Computed values

| compound | space group | case | functional | remark | result |
|---|---|---|---|---|---|
| NaLiNb2O6 | R3 | +2% uniaxial strain along [0001] | PET-OMAD-S+D3(BJ) (machine-learned potential) | - | volume per atom 11.2 Å³ per atom |
| In2Te3 | - | sheet, -2% equibiaxial in-plane strain | PBE+D2 | - | workfunction 5.12 eV |
| ZrTiO4 | P-4m2 | at 10 GPa | DFT-PBEsol | doubtful | average electron effective mass 0.93 m_0 |
| WNb | Pm-3m, no. 221 | - | DFT-r2SCAN | - | volume per atom 16.8 Å³ per atom |